DFT results

With hybrid DFT (HSE06), we obtain for Cu3In(0001) (No. 194) (10.7 Å thin film) a calculated band gap of 0.0 eV.

With DFT (r2SCAN), we obtain for neutral V_C in Y4CNO2 (No. 139) (32-site supercell) a density of states within about 0.4 eV of the Fermi level of 0.221 states/eV per atom.

With hybrid DFT (HSE06), we obtain for neutral V_Nb (next to 2 As and 4 P) in ordered NbAs0.25P0.75 (No. 7) (32 atoms per supercell, pure elements as reference) (remark: doubtful: it includes the strain energy of another functional's geometry) a formation energy of 5.0 eV.

Calculations on Li_Cr in TaCr2 (No. 227) (6.25% Li doping) with DFT (r2SCAN) yield a density of states within about 0.4 eV of the Fermi level of 0.740 states/eV per atom.